DFT results

Crystal & Symmetry & System & Method & Remark & Result \\
\hline
monoclinic zirconium(IV) oxide & - & substitutional N impurity at the O site complexed with a substitutional Sc impurity at the Zr site, charge -1, spin 1/2, on the O site with 4 Zr at a mean 2.21 Å, about C1 symmetry, nucleus: O with 3 Zr at 2.05 to 2.18 Å, 2.83 Å from the atom with the most spin & DD-PBE0 on HSE06 geometries & this charge is never the stable one & a$_{iso}$(¹⁷O) -6.98 MHz; anisotropic ¹⁷O hyperfine coupling constant b (A∥ = a + 2b) -4.91 MHz; ¹⁷O C$_Q$ -0.59 MHz; ∫(ρ↑ − ρ↓) dV over the atom's Voronoi cell 0.029 electrons \\
Zn4SeS3 & P-43m & Bi on Se's site, an ordered alloy & r2SCAN & the spin is unsure; this charge state isn't settled & local magnetic moment on the Bi atom in charge state +1, within its PAW sphere 0.86 μB; local magnetic moment on the Bi atom in charge state 0, within its PAW sphere 0.43 μB \\
beta-Ga2O3 & C2/m & In on Ga's site next to interstitial Li, charge +1, on the Ga site with 6 O at 1.94 to 2.07 Å & r2SCAN & such values missed their lab check, which had only other elements & Ga 2p XPS binding energy shift from the pristine host (initial-state approximation, one atom 2.0 Å away from the defect center) 0.68 eV; Ga 2p XPS binding energy shift from the pristine host (initial-state approximation, one atom 2.4 Å away from the defect center) 0.50 eV; Ga 2p XPS binding energy shift from the pristine host (initial-state approximation, one atom 3.2 Å away from the defect center) 0.61 eV; Ga 2p XPS binding energy shift from the pristine host (initial-state approximation, one atom 3.8 Å away from the defect center) 0.52 eV \\
O$_3$ adsorbate on α-quartz SiO$_2$(0001) with 9.7 F atoms nm⁻² & - & coverage 0.70 per nm², intact & r²SCAN+rVV10 & - & Q$_{Bader}$(adsorbate), net 0.01 e; ΔE$_{vac}$ on adsorption -0.17 eV \\